Simulation summary

crystal & space group & functional & atomic volume [Å^3/atom] \\
\hline
rhombohedral Sc4IrZn2Ga & R-3m & r2SCAN & 17.9 \\